| Compound | Case | Theory | Remark | Reaction energy (from the separated reactants to the adsorbed products) [eV] |
|---|---|---|---|---|
| amorphous HfO2 with 6.7 OH per 100 Å² of surface | reaction [C7H5O2]* + HfCl4 → Cl* + [C7H5O2]HfCl3* at a full inhibitor layer of benzoic acid (bound by PhCOOH + OH* → C7H5O2* + H2O; 5.0 per nm²), less one molecule per cell,, 1.19 nm² cell | ωB97M-V//r2SCAN+rVV10 | not checked against measurements; in the adsorbed product the ligand only bridges to the surface; one patch of a glass that a learned potential made; other bonds change too | -0.61 |